{"compound": "Zn at the Σ13 (431)[-111] symmetric tilt grain boundary in bcc Mo", "system": "substituting on the most open Mo site, one solute atom per 1.01 nm²", "method": "DFT-r2SCAN", "remark": "this method missed its lab check", "dopant or impurity segregation energy, bulk Mo substitutional site as zero (negative if trapped) [eV]": -0.11}